{"compound": "RuMnO3", "space_group": "#148", "method": "r²SCAN+U", "highest magnetic moment on any atom [μ_B]": 3.93, "μ_0M_s [T]": 0.64, "spin polarization ratio at the Fermi energy (absolute value) [%]": 100, "E(lowest non-FM order) − E(FM) [meV per magnetic atom]": 40.2}
{"compound": "La2NCl3", "space_group": "#72", "method": "HSE06 hybrid DFT", "ΔE_f [eV atom⁻¹]": -2.39}
{"compound": "VAlLiO3", "space_group": "#5", "method": "r2SCAN meta-GGA", "average volume per atom [Å³ per atom]": 8.5}
{"compound": "LiClO4", "space_group": "#2", "method": "r²SCAN+rVV10", "ΔE_f [eV atom⁻¹]": -0.70, "experiment": "LiClO4 (Pnma): formation enthalpy -380.7 kJ/mol (298 K)"}